Calculated properties

the reaction of adsorbed HI with adsorbed O to form adsorbed OH and adsorbed I on ruthenium (0001) was studied in rev-vdW-DF2, where its transition-state I–H bond length for the bond being broken equals 1.71 Å, its length of the forming H-O bond in the transition state equals 1.71 Å, its ν_imag of the transition state (magnitude, slab frozen) equals 244 1/cm, its Bader charge on the adsorbate in the transition state (net) equals -0.74 e and its change in forward activation energy on including zero-point energy equals -0.02 eV.
Within rev-vdW-DF2, HI* + O* → OH* + I* on an Si-terminated tetragonal-phase WSi2(112) slab (remark: the surface itself rearranges) is found to have a transition-state I–H bond length for the bond being broken of 1.75 Å, a length of the forming H-O bond in the transition state of 1.50 Å, a ν_imag of the transition state (magnitude, slab frozen) of 74 1/cm, a Bader charge on the adsorbate in the transition state (net) of -1.58 e and a change in forward activation energy on including zero-point energy of -0.01 eV.
Within rev-vdW-DF2, HI* dissociation to H* and I* on the Si-terminated NiSi2(111) surface is found to have a transition-state I–H bond length for the bond being broken of 1.82 Å, a ν_imag of the transition state (magnitude, slab frozen) of 287 1/cm, a Bader charge on the adsorbate in the transition state (net) of -0.15 e and a change in forward activation energy on including zero-point energy of -0.09 eV.
Within rev-vdW-DF2, HI* → H* + I* on Si-terminated tetragonal MoSi2(112) with 14.5 preadsorbed O atoms per nm² (simulation cell of 1.24 nm² in the surface plane) (remark: the layer has a lower arrangement that the search missed; the surface itself rearranges; may include a further rebuilding of the surface) is found to have a transition-state I–H bond length for the bond being broken of 1.71 Å, a ν_imag of the transition state (magnitude, slab frozen) of 287 1/cm, a Bader charge on the adsorbate in the transition state (net) of 0.07 e and a change in forward activation energy on including zero-point energy of -0.06 eV.